Calculated properties

With r2SCAN, we obtain for NaTiO₄B(211) [No. 62] an ionisation energy of 5.8 eV. Calculations on Ba₂AsS₃I(201) [No. 62] with r2SCAN+rVV10 yield an ionisation energy of 4.6 eV. With r2SCAN, we obtain for the (010) surface of SrB2O4 [Pbcn] an ionisation energy of 6.3 eV. With r2SCAN+rVV10, we obtain for silver selenogallate(112) [No. 115] an ionisation energy of 5.7 eV.